Simulation summary

- isolated neutral Sc–Ag atom pair, screened-to-unscreened ratio of the internuclear potential, for the lowest state found: scalar-relativistic r2SCAN (remark: not checked against measurements) ratio of the interatomic potential to the unscreened nuclear Coulomb repulsion at 0.25 Å 0.179, ratio of the interatomic potential to the unscreened nuclear Coulomb repulsion at 0.3 Å 0.142, ratio of the interatomic potential to the unscreened nuclear Coulomb repulsion at 0.35 Å 0.111, ratio of the interatomic potential to the unscreened nuclear Coulomb repulsion at 0.4 Å 0.0890, ratio of the interatomic potential to the unscreened nuclear Coulomb repulsion at 0.45 Å 0.0724, ratio of the interatomic potential to the unscreened nuclear Coulomb repulsion at 0.5 Å 0.0596
- isolated neutral Be–Fe atom pair, screened-to-unscreened ratio of the internuclear potential, for the lowest state found: scalar-relativistic r2SCAN (remark: not checked against measurements) ratio of the interatomic potential to the unscreened nuclear Coulomb repulsion at 1.4 Å 0.00181, ratio of the interatomic potential to the unscreened nuclear Coulomb repulsion at 1.5 Å 0.000830, ratio of the interatomic potential to the unscreened nuclear Coulomb repulsion at 1.6 Å 0.000115, ratio of the interatomic potential to the unscreened nuclear Coulomb repulsion at 1.8 Å -0.00117, ratio of the interatomic potential to the unscreened nuclear Coulomb repulsion at 2 Å -0.00179
- an isolated pair of neutral Mn and Pd atoms, lowest electronic state found, the interaction energy over the bare nuclei's repulsion: scalar-relativistic r2SCAN (remark: not checked against measurements) ratio of the interatomic potential to the unscreened nuclear Coulomb repulsion at 1.2 Å 0.00320, ratio of the interatomic potential to the unscreened nuclear Coulomb repulsion at 1.3 Å 0.00217, ratio of the interatomic potential to the unscreened nuclear Coulomb repulsion at 1.4 Å 0.00144, ratio of the interatomic potential to the unscreened nuclear Coulomb repulsion at 1.5 Å 0.000881, ratio of the interatomic potential to the unscreened nuclear Coulomb repulsion at 1.6 Å 0.000487, ratio of the interatomic potential to the unscreened nuclear Coulomb repulsion at 1.8 Å 2.89e-06
- isolated neutral Ta–Pt atom pair, screened-to-unscreened ratio of the internuclear potential, for the lowest state found: scalar-relativistic r2SCAN (remark: not checked against measurements; lacks spin-orbit coupling, which matters here) ratio of the interatomic potential to the unscreened nuclear Coulomb repulsion at 1.1 Å 0.00234, ratio of the interatomic potential to the unscreened nuclear Coulomb repulsion at 1.2 Å 0.00155, ratio of the interatomic potential to the unscreened nuclear Coulomb repulsion at 1.3 Å 0.00101, ratio of the interatomic potential to the unscreened nuclear Coulomb repulsion at 1.4 Å 0.000638, ratio of the interatomic potential to the unscreened nuclear Coulomb repulsion at 1.5 Å 0.000377, ratio of the interatomic potential to the unscreened nuclear Coulomb repulsion at 1.6 Å 0.000197